Ca4NiO6 [R-3c, No. 167], platinum incorporated on the nickel sublattice, 1 in every 4 substituted
functional: DFT-PBEsol
substitution energy: 0.39 eV